Simulation summary

r²SCAN gives K2AgF3 [Immm] (remark: doubtful) a mh* (harmonic average over directions) of 2.252 m0.